BaSe2S (P21), temperature: 300
functional: r2SCAN
lattice contribution to the thermal conductivity at 300 K, maximized over direction (Boltzmann equation, r2SCAN functional): 1.32 W/(m·K)
Tr(κL)/3 of the isotopically pure material at 300 K (BTE, r2SCAN functional): 1.28 W/(m·K)
four-phonon scattering fraction for heat-carrying modes at 300 K from the Boltzmann transport equation with r2SCAN: 7.3 %
Λ at κ_cum/κL = 0.5 (r2SCAN phonon BTE, 300 K): 20.7 nm
κph,a (300 K, r2SCAN BTE): 1.32 W/(m·K)
lattice thermal conductivity along the b axis at 300 K (BTE, r2SCAN): 1.30 W/(m·K)

Zr3Te2 (I4/mmm)
functional: r2SCAN
median-to-maximum ratio of the plasma frequencies along the three principal axes: 1
integrated solar absorptance A_sol of an optically flat surface: 58 %
visible light transmittance of a film 10 nm thick: 33 %
plasmonic figure of merit −ε′/ε″ at 633 nm: 0.00
power reflection coefficient at 633 nm: 37 %
ΔR between polarizations at 633 nm: 0 points

Zr2TaC2 (R-3m)
functional: r2SCAN
volume per atom: 14.6 Å3/atom

Y3Zr2N4 (C2/m)
functional: r2SCAN
crystal density: 6.08 g/cm³
formation energy with respect to competing phases: 42 meV per atom
cohesive energy (E_coh): 6.49 eV per atom
density of states at the Fermi energy: 0.29 per eV per atom